Cs2AuHgCl (P4/nmm), 197Au Mössbauer spectrum by r2SCAN+rVV10 → Mössbauer quadrupole splitting of gold -0.44 mm/s, electric field gradient Vzz at Au -4.15 ×10²¹ V/m², asymmetry parameter of the electric field gradient at Au 0.00
Ir2Cu3 (R-3m), iridium-193 Mössbauer spectra by r²SCAN → Mössbauer quadrupole splitting of iridium 1.44 mm/s, electric field gradient Vzz at Ir 9.33 ×10²¹ V/m², asymmetry parameter of the electric field gradient at Ir 0.00
Nb2AuAl (P4/mmm), gold-197 Mössbauer spectra by r²SCAN → Mössbauer quadrupole splitting of gold -2.47 mm/s, electric field gradient Vzz at Au -23.3 ×10²¹ V/m², asymmetry parameter of the electric field gradient at Au 0.00
Cs4AuSe (I41/amd), gold-197 Mössbauer spectra by r²SCAN → Mössbauer quadrupole splitting of gold 0.72 mm/s, electric field gradient Vzz at Au 6.83 ×10²¹ V/m², asymmetry parameter of the electric field gradient at Au 0.00
BaAuZn2Ga (I4mm), gold-197 Mössbauer spectra by r²SCAN → Mössbauer quadrupole splitting of gold -1.23 mm/s, electric field gradient Vzz at Au -11.6 ×10²¹ V/m², asymmetry parameter of the electric field gradient at Au 0.00
Mg3Ir4Si (I4/mmm), iridium-193 Mössbauer spectra by r²SCAN → Mössbauer quadrupole splitting of iridium -0.56 mm/s, electric field gradient Vzz at Ir -3.57 ×10²¹ V/m², asymmetry parameter of the electric field gradient at Ir 0.41
Rb3IrF7 (Cm), iridium-193 Mössbauer spectra by r²SCAN → Mössbauer quadrupole splitting of iridium -6.31 mm/s, electric field gradient Vzz at Ir -40.9 ×10²¹ V/m², asymmetry parameter of the electric field gradient at Ir 0.10
HfRhPdAu (Pmmm), gold-197 Mössbauer spectra by r²SCAN → Mössbauer quadrupole splitting of gold 1.16 mm/s, electric field gradient Vzz at Au 9.62 ×10²¹ V/m², asymmetry parameter of the electric field gradient at Au 0.95
RbLa2AuS4 (Cmcm), gold-197 Mössbauer spectra by r2SCAN+rVV10 → Mössbauer quadrupole splitting of gold -0.96 mm/s, electric field gradient Vzz at Au -8.47 ×10²¹ V/m², asymmetry parameter of the electric field gradient at Au 0.66
Cu5Au2Al2 (C2/m), gold-197 Mössbauer spectra by r²SCAN → Mössbauer quadrupole splitting of gold -1.20 mm/s, electric field gradient Vzz at Au -11.1 ×10²¹ V/m², asymmetry parameter of the electric field gradient at Au 0.32
IrSbXeF12 (Cc), iridium-193 Mössbauer spectra by r2SCAN+rVV10 → Mössbauer quadrupole splitting of iridium 3.22 mm/s, electric field gradient Vzz at Ir 19.5 ×10²¹ V/m², asymmetry parameter of the electric field gradient at Ir 0.67
Cr2Ni5Ir2 (P-1), iridium-193 Mössbauer spectra by r²SCAN → Mössbauer quadrupole splitting of iridium 1.15 mm/s, electric field gradient Vzz at Ir 7.07 ×10²¹ V/m², asymmetry parameter of the electric field gradient at Ir 0.56